DFT results

rutile (TiO2), Ir_Ti center, charge +2, spin 3/2, about D2h symmetry, nucleus: Ti with 6 O at 1.86 to 2.06 Å, 3.06 Å from the atom with the most spin, mean of 2 alike
functional: DD-PBE0 on HSE06 geometries
remark: hardly checked against measurements for such a metal
isotropic hyperfine parameter a for ⁴⁷Ti: -3.72 MHz
A_dip(⁴⁷Ti) (A∥ = A_iso + 2A_dip): -0.69 MHz

tetragonal SrTiO3 (space group I4/mcm), Ru on Ti's site, charge 0, spin 1, about C1 symmetry, nucleus: Ti with 6 O at 1.87 to 2.04 Å, 3.92 Å from the atom with the most spin
functional: PBEsol on HSE06 geometries
remark: hardly checked against measurements for such a metal; some of the distortion may be the host's own
isotropic hyperfine parameter a for ⁴⁷Ti: 1.06 MHz
A_dip(⁴⁷Ti) (A∥ = A_iso + 2A_dip): -0.10 MHz